DFT results

Within r2SCAN+rVV10, the reaction Si-N + H2 → Si-H + H-N of one molecule with one Si-N bond in Si-rich a-SiN:H with 13 at.% H (Si52N56H16 model) (mean over 3 typical bonds) (remark: barely checked against measurements; the glass is a bond-switching model; probably about 0.2 eV too low, to judge by coupled cluster on molecules; at some sites the attacked bond doesn't fully break; at some sites a higher saddle may lie on the way) is found to have a transition state energy E_TS (referenced to the free gas and pristine glass) of 2.47 eV and an E_TS − E(lowest state of the molecule beside the bond) of 2.35 eV.
Within HSE06 on r2SCAN geometries, a Zn atom (neighbours O at 1.90, 1.93, 2.05 and 2.24 Å; nearest metal Ga at 3.17 Å; 2.8 Å from the defect) at interstitial H (charge 0; as H on metal; nearest metals Zn at 1.9 Å, Zn at 1.9 Å, Zn at 2.8 Å, Ga at 2.9 Å and Ga at 3.4 Å) in amorphous Ga-Zn oxide (Ga:Zn = 1:2) (remark: a learned potential made the glass; the structure isn't a minimum in HSE06; the isotropic part lacks core polarization; this form is never the stable one in HSE06) is found to have an A_iso(⁶⁷Zn) of -4.0 MHz, a ⁶⁷Zn hyperfine principal value (smallest in magnitude) of -3.9 MHz, a ⁶⁷Zn hyperfine principal value (intermediate in magnitude) of -4.0 MHz and a ⁶⁷Zn hyperfine principal value (largest in magnitude) of -4.2 MHz.
Within PBEsol on HSE06 geometries, the (P(Si) + Mg(Si)) complex in α-quartz silica (charge 0, spin 1/2, about C1 symmetry, nucleus: O with 1 Si at 1.58 Å and 1 Mg at 1.86 Å, 2.81 Å from the atom with the most spin) (remark: HSE06, which gave the structure, may spread the hole too far) is found to have a ¹⁷O isotropic hyperfine coupling constant of -12.6 MHz, a ¹⁷O dipolar hyperfine coupling T (A∥ = a_iso + 2T) of -31.6 MHz, a quadrupolar coupling constant χ of oxygen-17 of 3.15 MHz and an integrated spin magnetization in the atom's Voronoi volume of 0.214 electrons.
Within rev-vdW-DF2 on r2SCAN+rVV10 geometries, one Ne atom in methylated silica glass (SiCOH) with three Si atoms per methyl group (simulation cell Si30C10O55H30) (at one cell's bottleneck, centred 2.05 Å from the nearest atom of the undisturbed glass, closest contact Ne to H 2.22 Å) (remark: not checked against measurements; the glass is a bond-switching model) is found to have an activation energy for permeation, from the gas phase to the top of the easiest path through the glass of 0.04 eV and an E_TS − E_min for diffusion (TS: highest point of the easiest path through the glass, min: lowest-energy site) of 0.10 eV.